compound & symmetry & case & theory & remark & result \\
\hline
Mo3VS8 & Imm2 & under +1.5% shear between [100] and [001] & r2SCAN+D3(BJ) & - & average nearest-neighbor distance 2.371 Å; shortest V nearest-neighbour distance 2.332 Å; maximum first-shell bond length around vanadium 2.359 Å \\
CdCl2-type nickel chloride & R-3m & - & vdW-DF-C09 & without LO-TO splitting & top zone-centre optical mode 270 cm⁻¹ \\
SrMg2CO & P3m1 & biaxial ε_∥ = -1.6%, (10-10) plane & PBEsol & - & lattice constant c 6.302 Å; theoretical density 3.604 g/cm³; average nearest-neighbor distance 2.296 Å; shortest Mg nearest-neighbour distance 2.207 Å; maximum first-shell bond length around magnesium 2.254 Å; lattice strain Δd/d_0 of the (10-10) planes 1.001 % \\
HfZrTi2NbN5 & Imm2 & -1% uniaxial strain along [010] & PBEsol & - & electronic DOS in a window of about ±0.2 eV centered on the Fermi energy 0.403 states/eV per atom; strain-induced change in total energy 2.140 meV/atom; stress along the uniaxial loading direction (positive for tension) -6.226 GPa \\
NaYZr2O6 & Pmm2 & - & SevenNet-l3i5 (machine-learned potential) & - & heat of formation -3.0 eV/atom \\
InGaAl2N4 & P-6m2 & - & PBE+D3(BJ)-ATM & - & m_h* (harmonic average over directions) 0.607 m₀ \\
schafarzikite-type NiSb2O4 & - & - & r²SCAN & not the ground state & magnetic moment 0.3 μB per atom \\
Ba6GeN2Te & P-6m2 & +0.5% biaxial strain in the (0001) plane & HSE06@PBE & - & calculated direct gap E_g,dir 0.740 eV \\
SrPbO3 & Pm-3m & - & r²SCAN & - & bulk modulus 128 GPa \\
Pr2Ta2O9 & C2/m & - & PBEsol & - & maximum spin magnetic moment on a single atom 1.145 Bohr magnetons \\
Hf3Ti4N7 & Immm & +3.6% shear strain between [100] and [010] & PBE & - & average nearest-neighbor distance 2.159 Å; shortest N nearest-neighbour distance 2.127 Å; maximum first-shell bond length around nitrogen 2.265 Å \\
γ-iron orthosilicate & Fd-3m & (001)-plane biaxial strain: +3%, cell clamped out of plane & PBE & doubtful & strain-induced change in total energy 21.35 meV/atom \\